Simulation summary

HSE06 predicts that CoP2O6 in P-31m (remark: not the ground state; doubtful: it includes the strain energy of another functional's geometry) has a formation energy of -2.06 eV atom⁻¹.